First-principles data

compound; symmetry; functional; elastic stiffness coefficient c44 [GPa]; Voigt-Reuss-Hill Poisson ratio ν_VRH; polycrystalline longitudinal sound velocity [km/s]; speed of sound (shear waves, polycrystal) [km/s]; Debye temperature from elastic wave velocities [K]
CdSc2Ag; P4/mmm; PET-OMat-S (machine-learned potential); 47.39; 0.309; 4.296; 2.260; 271.4